DFT results

crystal, space group, system, theory, remark, ²⁷Al Fermi contact coupling A_iso [MHz], ²⁷Al anisotropic hyperfine constant b (A∥ = a + 2b) [MHz]
2H-aluminum nitride, -, "complex formed by scandium substituting for aluminum and magnesium substituting for aluminum (Sc_Al–Mg_Al), charge 0, spin 1/2, about Cs symmetry, nucleus: Al with 4 N at 1.87 to 1.91 Å, 1.91 Å from the atom with the most spin, mean of 2 alike", r2SCAN on HSE06 geometries, the isotropic part lacks core polarization, -22.1, 0.80
alpha-Al2O3, R-3c, "Pd on Al's site, charge -1, spin 1, about C3 symmetry, nucleus: Al with 6 O at 1.89 to 1.95 Å, 2.68 Å from the atom with the most spin", DD-PBE0 on HSE06 geometries, the isotropic part lacks core polarization, -3.10, 0.73